Calculated properties

Q: What does LAK + Boltzmann transport with a constant relaxation time give for ScAu4 (space group I4/m) (r2SCAN structure) (remark: the same calculation in r2SCAN missed its lab check on Hall coefficients for a constant mean free path; a component's sign depends on the scattering that is assumed)?
A: The ordinary low-field Hall coefficient RH for B ∥ a at 295 K (negative for electrons) is 2.93 ×10⁻¹⁰ m³/C, the ordinary part of the weak-field Hall coefficient at 295 K for H//c (RH < 0 if electron-like) is -0.522 ×10⁻¹⁰ m³/C and the directionally averaged low-field Hall coefficient R0 at T = 295 K is 1.78 ×10⁻¹⁰ m³/C.

Task: estimate the r2SCAN+rVV10//rev-vdW-DF2 result for the transfer of one H atom from adsorbed Cp to the Si-terminated TaSi₂(10-12) surface to leave adsorbed cyclo[CCHCHCHCH] (remark: the same calculation in rev-vdW-DF2 missed its lab check).
Answer: forward activation barrier from the adsorbed reactant 0.99 eV

Task: estimate the transition-state theory on HSE06-D3(BJ)//r2SCAN+rVV10 with a CCSD(T) cluster correction result for the etch step (*N)2(*NH)Si(OCH3) + HF(g) + H2O(g) → (*N)2(*NH)SiF + CH3OH(g) + H2O(g) (HF replacing OCH3, with H2O as the proton's relay) on β-Si3N4(0001) with 6.0 NH2 and 6.0 NH per nm² (1.50 nm² cell) (remark: r2SCAN+rVV10 missed its lab check on barriers; a lower path may exist).
Answer: base-10 logarithm of the first-order rate constant in s⁻¹ for reaction of the adsorbed reactant at 25 °C -19.0, base-10 logarithm of the first-order rate constant in s⁻¹ for reaction of the adsorbed reactant at 250 °C -5.9 and base-10 logarithm of the first-order rate constant in s⁻¹ for reaction of the adsorbed reactant at 600 °C 1.2

Task: estimate the ωB97M-V//PBE0-D3(BJ) result for the gas-phase reaction SiMe2F2 → SiMe2F + F.
Answer: BDE at 298 K 684.3 kJ/mol, Gibbs free energy of reaction at 298 K and 1 bar 639 kJ/mol, Gibbs free energy of reaction at 500 K and 1 bar 609 kJ/mol and Gibbs free energy of reaction at 700 K and 1 bar 578 kJ/mol

Q: What does DD-RSH-CAM give for interstitial Cr in Ge4Se3S (space group P-1) (an ordered alloy) (remark: a lower state may be missing; a further charge may be stable; this method missed its lab check)?
A: The q_max (stable charge states) is 2 e and the minimum stable charge state is 0.00 e.

Task: estimate the HISS result for an AsGaIn≡As• centre near the interface of Al₂O₃ on As-terminated In₀.₅Ga₀.₅As(001) (1.3 Å into the In0.5Ga0.5As from interface 1, the upper As-terminated (001) face of In0.5Ga0.5As against Al2O3, total charge 0, reaction: As-H + HF → As-F + H2) (remark: one path at one site in one model; an end point may not be fully relaxed; the path dips below its start; not checked against measurements).
Answer: initial-state energy EIS referenced to the isolated neutral passivated dangling bond and HF(g) 0.03 eV

Q: What does r2SCAN ΔSCF on r2SCAN+rVV10 geometries give for an N atom (in a molecule with no bond to the surface; bonded to 2 H and C; accepting an H bond from O, donating an H bond to O) of intact adsorbed (3-aminopropyl)triethoxysilane on (101)-oriented α-cristobalite SiO₂ with a single-silanol surface concentration of 4.9 × 10¹⁴ cm⁻² (θ = 0.61 nm⁻²) (remark: not checked against measurements)?
A: The core-level N 1s binding-energy shift (relative to N bonded to 2 H and C in gaseous APTES) is 0.45 eV, the initial-state part of the N 1s shift (relative to N bonded to 2 H and C in gaseous APTES) is 1.33 eV and the final-state (screening) part of the N 1s shift (relative to N bonded to 2 H and C in gaseous APTES) is -0.88 eV.

Q: What does RPBE + harmonic transition-state theory on rescaled r2SCAN geometries and vibrations give for H migration by the interstitial mechanism in NbC (space group Fm-3m) (no tunneling, under 1 bar of H2, as if the solution stayed dilute and no compound formed) (remark: not checked against measurements; the defect's cell may have distorted, which slightly raises its energy; the barrier differs much at the rougher settings that chose the path)?
A: The common logarithm of the permeability coefficient in atoms per metre per second at 100 °C is -14.7, the common logarithm of the permeability coefficient in atoms per metre per second at 400 °C is 0.6 and the common logarithm of the permeability coefficient in atoms per metre per second at 800 °C is 7.8.

Task: estimate the HSE06 on r2SCAN+rVV10 geometries result for Sn-doped polar orthorhombic (Pca2_1) ZrO₂ with Sn on 6.25% of the cation sites and uncompensated vacancies on 1.56% of the O sites (zero external stress, one special quasi-random Zr₃₀Sn₂O₆₃ cell, domain-wall-free switching with interchange of the spacer and polar layers).
Answer: calculated band-gap energy (at the transition state) 3.6 eV

Q: What does rev-vdW-DF2 give for CH3NCH2 adsorbed on Si-terminated C54-TiSi2(111) precovered with 8.8 Si per nm² (1.36 nm² cell)?
A: The shortest C–Si bond length between adsorbate and surface is 1.94 Å, the shortest N–Si bond length between adsorbate and surface is 1.91 Å, the adsorbate C–H bond length is 1.10 Å and the largest C-N bond length inside the adsorbate is 1.51 Å.

Q: What does B3LYP-D4/C-PCM give for transition state 1 in the aqueous-phase Si–O scission of the SiO₂ model cluster SiF₃-OSi(OH)₂F by H₃PO₄ (3 further explicit waters, etchant at 1 mol/L, associative path; at this point: Si-O forms)?
A: The r(Si–O_leaving) is 1.604 Å, the abs(ν_imag) is 144 cm⁻¹, the bond-forming Si–O distance is 2.259 Å and the ∠(forming bond, bond to LG) is 83 °.

Q: What does ωB97M(2)//PBE0-D3(BJ) give for gaseous TaCl3 (remark: a ground state's spin is unsure)?
A: The energy of the triplet relative to the broken-symmetry singlet is 6.5 kJ/mol.